Calculated properties

Within r2SCAN meta-GGA, Ta2Ni3S8 (Pbam) is found to have a shear modulus of 31 GPa and a Young's modulus E of 73 GPa.